First-principles data

Task: estimate the DFT (PBEsol) result for TaAgCo4 (space group #216).
Answer: ρ 11.96 g/cc, ⟨d_NN⟩ 2.477 Å, lattice parameter along the a axis 6.628 Å and mean Ag-site bond distance (CN = 16) 2.778 Å